compound; symmetry; case; functional; result
Ba2ZrTiN4; P4mm; -1.2% biaxial strain in the (001) plane; LDA; "energy relative to the unstrained cell 3.313 meV/atom; mean in-plane stress, positive in tension -2.732 GPa"
LaSrSb2As2; Amm2; -; r²SCAN; volume 28.6 Å³/atom